crystal, space group, system, functional, remark, result
Cd2GeTe4, "I-4, #82", -, SevenNet-l3i5 (machine-learned potential), without LO-TO splitting, top zone-centre optical mode 219 1/cm
NaTe, "R3m, #160", -, r²SCAN, -, average volume per atom 32 Å^3/atom
MoPb3O6, "R-3, #148", -, HSE12s, -, calculated VBM–CBM gap 2.2 eV
Cs2NaIrCl6, P-3m1, -, r²SCAN, -, εs 6
ZnCuLi3Hf, "R3m, #160", -, HSE06, -, average volume per atom 15 Å^3/atom
Sc2MnS2Se2, "P1, #1", -, r²SCAN, doubtful, hole effective mass mh* harmonically averaged over directions 1.912 m_0
BeHg3S4, I-42m, -, MS0, -, CBM effective mass 0.10 m_0
CdHg2Zn2S5, I-4m2, -, MN12-L, -, calculated VBM–CBM gap 0.8 eV
VHfC, "Pmn2_1, #31", -, HSE06, -, calculated VBM–CBM gap 0.0 eV
Ag2Ga2S3Te, C2, "+3% biaxial strain in the (001) plane, other dimensions held", HSE06, -, calculated VBM–CBM gap 1.7 eV
SnSi4O9, "C2, #5", -, GGA-PBEsol, doubtful, CBM effective mass 1.54 m_0
GaNbO4, F-43m, on the lattice of AlNbO4, r²SCANh, -, calculated VBM–CBM gap 6.5 eV